First-principles data

formula & space group & theory & D(E) averaged from about 0.4 eV below to about 0.4 eV above EF [states/eV per atom] \\
\hline
TiHfNbC3 & P3m1, No. 156 & PBE+SOC & 0.260 \\